DFT results

r2SCAN with spin–orbit coupling predicts that holes in wolframite indium tantalate has a Seebeck coefficient at 900 K (doping 1e+18 per cm³) of 884 μV/K, a Seebeck coefficient at 900 K (doping 1e+19 per cm³) of 686 μV/K, a Seebeck coefficient at 900 K (doping 1e+20 per cm³) of 488 μV/K and a Seebeck coefficient at 900 K (doping 1e+21 per cm³) of 292 μV/K.

HSE06 with spin–orbit coupling predicts that electrons in Zn3Al2SeS5 (R3) has a Seebeck coefficient at 900 K (doping 1e+18 per cm³) of -468 μV/K, a Seebeck coefficient at 900 K (doping 1e+19 per cm³) of -277 μV/K and a Seebeck coefficient at 900 K (doping 1e+20 per cm³) of -146 μV/K.

HSE06 with spin–orbit coupling gives holes in Ga2GeTe (I-42d) a Seebeck coefficient at 900 K (doping 1e+18 per cm³) of 582 μV/K, a Seebeck coefficient at 900 K (doping 1e+19 per cm³) of 395 μV/K, a Seebeck coefficient at 900 K (doping 1e+20 per cm³) of 216 μV/K and a Seebeck coefficient at 900 K (doping 1e+21 per cm³) of 91 μV/K.

HSE06 with spin–orbit coupling gives holes in Al$_2$WO$_6$ (P4$_2$/mnm) a Seebeck coefficient at 900 K (doping 1e+18 per cm³) of 698 μV/K, a Seebeck coefficient at 900 K (doping 1e+19 per cm³) of 500 μV/K, a Seebeck coefficient at 900 K (doping 1e+20 per cm³) of 304 μV/K and a Seebeck coefficient at 900 K (doping 1e+21 per cm³) of 127 μV/K.

HSE06 with spin–orbit coupling gives electrons in WO2Cl2 (Pmc21) a Seebeck coefficient at 900 K (doping 1e+18 per cm³) of -630 μV/K, a Seebeck coefficient at 900 K (doping 1e+19 per cm³) of -431 μV/K, a Seebeck coefficient at 900 K (doping 1e+20 per cm³) of -235 μV/K and a Seebeck coefficient at 900 K (doping 1e+21 per cm³) of -83 μV/K.

r2SCAN with spin–orbit coupling predicts that holes in F6 Na1 Rb2 Rh1 (Fm-3m) (remark: The holes are so heavy that they may hop rather than move in bands, which the calculation assumes) has a Seebeck coefficient at 900 K (doping 1e+18 per cm³) of 860 μV/K, a Seebeck coefficient at 900 K (doping 1e+19 per cm³) of 662 μV/K, a Seebeck coefficient at 900 K (doping 1e+20 per cm³) of 464 μV/K and a Seebeck coefficient at 900 K (doping 1e+21 per cm³) of 264 μV/K.

HSE06 with spin–orbit coupling predicts that holes in AuAlSe$_2$ (P4$_2$/m) has a Seebeck coefficient at 900 K (doping 1e+18 per cm³) of 661 μV/K, a Seebeck coefficient at 900 K (doping 1e+19 per cm³) of 463 μV/K, a Seebeck coefficient at 900 K (doping 1e+20 per cm³) of 269 μV/K and a Seebeck coefficient at 900 K (doping 1e+21 per cm³) of 103 μV/K.

r2SCAN with spin–orbit coupling predicts that holes in Sr$_2$PdTiO$_6$ (I4/m) (remark: The undoped crystal's own electrons and holes change the coefficient by 10 μV/K or more up to 10¹⁸ per cm³ at 600 K and up to 10¹⁹ at 900 K, and the second set's often at heavier doping and lower temperature too. Those values, of which some even have their sign reversed, hang on the gap, and on giving electrons and holes the same relaxation time. r2SCAN usually makes a gap too narrow. HSE06 gives these bands a gap of 2.27 eV) has a Seebeck coefficient at 900 K (doping 1e+18 per cm³) of -366 μV/K, a Seebeck coefficient at 900 K (doping 1e+19 per cm³) of 516 μV/K, a Seebeck coefficient at 900 K (doping 1e+20 per cm³) of 479 μV/K and a Seebeck coefficient at 900 K (doping 1e+21 per cm³) of 284 μV/K.

HSE06 with spin–orbit coupling predicts that holes in ZnGeAsP (Cc) has a Seebeck coefficient at 900 K (doping 1e+18 per cm³) of 642 μV/K, a Seebeck coefficient at 900 K (doping 1e+19 per cm³) of 445 μV/K, a Seebeck coefficient at 900 K (doping 1e+20 per cm³) of 259 μV/K and a Seebeck coefficient at 900 K (doping 1e+21 per cm³) of 110 μV/K.

r2SCAN with spin–orbit coupling predicts that holes in rhombohedral tin telluride (remark: The undoped crystal's own electrons and holes change the coefficient by 10 μV/K or more up to 10¹⁸ per cm³ at 300 K, up to 10¹⁹ at 600 K and up to 10²⁰ at 900 K, and the second set's often at heavier doping and lower temperature too. Those values hang on the gap, and on giving electrons and holes the same relaxation time. r2SCAN usually makes a gap too narrow. HSE06 gives these bands a gap of 0.23 eV) has a Seebeck coefficient at 900 K (doping 1e+19 per cm³) of 126 μV/K, a Seebeck coefficient at 900 K (doping 1e+20 per cm³) of 206 μV/K and a Seebeck coefficient at 900 K (doping 1e+21 per cm³) of 97 μV/K.

HSE06 with spin–orbit coupling gives electrons in Y3CuGeS7 (P63) a Seebeck coefficient at 900 K (doping 1e+18 per cm³) of -718 μV/K, a Seebeck coefficient at 900 K (doping 1e+19 per cm³) of -520 μV/K, a Seebeck coefficient at 900 K (doping 1e+20 per cm³) of -323 μV/K and a Seebeck coefficient at 900 K (doping 1e+21 per cm³) of -129 μV/K.

r2SCAN with spin–orbit coupling predicts that holes in SrAgScSe3 (P21/m) (remark: The undoped crystal's own electrons and holes change the coefficient by 10 μV/K or more up to 10¹⁸ per cm³ at 900 K, and the second set's often at heavier doping and lower temperature too. Those values hang on the gap, and on giving electrons and holes the same relaxation time. r2SCAN usually makes a gap too narrow. HSE06 gives these bands a gap of 1.40 eV) has a Seebeck coefficient at 900 K (doping 1e+18 per cm³) of 424 μV/K, a Seebeck coefficient at 900 K (doping 1e+19 per cm³) of 428 μV/K, a Seebeck coefficient at 900 K (doping 1e+20 per cm³) of 239 μV/K and a Seebeck coefficient at 900 K (doping 1e+21 per cm³) of 82 μV/K.

r2SCAN with spin–orbit coupling predicts that holes in RhBO$_3$ (R$\bar{3}$c) (remark: The undoped crystal's own electrons and holes change the coefficient by 10 μV/K or more up to 10¹⁸ per cm³ at 900 K, and the second set's often at heavier doping and lower temperature too. Those values hang on the gap, and on giving electrons and holes the same relaxation time. r2SCAN usually makes a gap too narrow. HSE06 gives these bands a gap of 3.13 eV) has a Seebeck coefficient at 900 K (doping 1e+18 per cm³) of 824 μV/K, a Seebeck coefficient at 900 K (doping 1e+19 per cm³) of 704 μV/K, a Seebeck coefficient at 900 K (doping 1e+20 per cm³) of 507 μV/K and a Seebeck coefficient at 900 K (doping 1e+21 per cm³) of 308 μV/K.

HSE06 with spin–orbit coupling gives holes in Mg$_2$HgTe$_3$ (Cc) a Seebeck coefficient at 900 K (doping 1e+18 per cm³) of 660 μV/K, a Seebeck coefficient at 900 K (doping 1e+19 per cm³) of 462 μV/K, a Seebeck coefficient at 900 K (doping 1e+20 per cm³) of 268 μV/K and a Seebeck coefficient at 900 K (doping 1e+21 per cm³) of 101 μV/K.

HSE06 with spin–orbit coupling predicts that holes in Li$_8$SiO$_6$ (octalithium silicate) (P6$_3$cm) (remark: The holes are so heavy that they may hop rather than move in bands, which the calculation assumes) has a Seebeck coefficient at 900 K (doping 1e+18 per cm³) of 885 μV/K, a Seebeck coefficient at 900 K (doping 1e+19 per cm³) of 687 μV/K, a Seebeck coefficient at 900 K (doping 1e+20 per cm³) of 488 μV/K and a Seebeck coefficient at 900 K (doping 1e+21 per cm³) of 290 μV/K.

r2SCAN with spin–orbit coupling predicts that holes in Na$_2$Cd(SO$_4$)$_2$ (sodium cadmium sulfate) (C2/c) has a Seebeck coefficient at 900 K (doping 1e+18 per cm³) of 794 μV/K, a Seebeck coefficient at 900 K (doping 1e+19 per cm³) of 595 μV/K, a Seebeck coefficient at 900 K (doping 1e+20 per cm³) of 397 μV/K and a Seebeck coefficient at 900 K (doping 1e+21 per cm³) of 198 μV/K.